Computed values

a parallel bilayer of WSe2 midway between AbA BcB and AbA CaC stacking, at -2% biaxial strain, sites lettered from the bottom, anions in capitals by r2SCAN+rVV10 (remark: not checked against measurements) -> energy measured from that of the AbA BcB registry 13.20 meV per unit cell, interlayer spacing d (between the facing atomic planes) 3.419 Å
a parallel bilayer of WS2 midway between AbA BcB and AbA CaC stacking, at -2% biaxial strain, sites lettered from the bottom, anions in capitals by LDA (remark: not checked against measurements) -> energy measured from that of the AbA BcB registry 16.07 meV per unit cell, interlayer spacing d (between the facing atomic planes) 3.115 Å
a parallel bilayer of MoSe2 midway between AbA BcB and AbA CaC stacking, sites lettered from the bottom, anions in capitals by optB86b-vdW (remark: not checked against measurements; sensitive to the choice of valence shells) -> energy measured from that of the AbA BcB registry 16.81 meV per unit cell, interlayer spacing d (between the facing atomic planes) 3.291 Å
bilayer of H-WSTe (Te-W-S from the bottom) on MoSe2 midway between AbA BcB and AbA CaC stacking, sites lettered from the bottom, anions in capitals, strained to a common lattice by optB86b-vdW (remark: not checked against measurements; sensitive to the choice of valence shells) -> energy measured from that of the AbA BcB registry 11.25 meV per unit cell, interlayer spacing d (between the facing atomic planes) 3.485 Å
2L MoS2 (R-type, midpoint of the AbA BcB → AbA CaC path), at -2% biaxial strain, sites lettered from the bottom, anions in capitals by r2SCAN+rVV10 (remark: not checked against measurements) -> energy measured from that of the AbA BcB registry 13.25 meV per unit cell, interlayer spacing d (between the facing atomic planes) 3.242 Å
bilayer of WSSe (Se-W-S from the bottom) on MoSe2 midway between AbA BcB and AbA CaC stacking, sites lettered from the bottom, anions in capitals, strained to a common lattice by optB86b-vdW (remark: not checked against measurements; sensitive to the choice of valence shells) -> energy measured from that of the AbA BcB registry 14.40 meV per unit cell, interlayer spacing d (between the facing atomic planes) 3.326 Å
parallel bilayer of H-MoTe2 in AbA AbA stacking, sites lettered from the bottom, anions in capitals by r2SCAN+rVV10 (remark: not checked against measurements) -> energy measured from that of the AbA BcB registry 82.85 meV per unit cell, interlayer spacing d (between the facing atomic planes) 4.266 Å
AbA CaC stacking configuration of the H-WSTe-on-WSe2 bilayer (S-W-Te, S facing WSe2), sites lettered from the bottom, anions in capitals, strained to a common lattice by LDA (remark: not checked against measurements) -> energy measured from that of the AbA BcB registry 10.73 meV per unit cell, interlayer spacing d (between the facing atomic planes) 2.977 Å, electrostatic potential of the top vacuum region relative to the bottom one 1395.1 mV, interlayer shear mode frequency in the rigid-layer approximation 15.6 cm^-1, rigid-layer compressional mode frequency 26.6 cm^-1
bilayer of MoSSe (Se-Mo-S from the bottom) on MoSe2 in AbA AbA stacking, sites lettered from the bottom, anions in capitals, strained to a common lattice by LDA (remark: not checked against measurements) -> energy measured from that of the AbA BcB registry 68.74 meV per unit cell, interlayer spacing d (between the facing atomic planes) 3.814 Å, electrostatic potential of the top vacuum region relative to the bottom one -707.0 mV